DFT results

- TiIrCuAl (F-43m), (110) surface, 6.4 Å film: DFT-PBEsol theoretical band gap 0.00 eV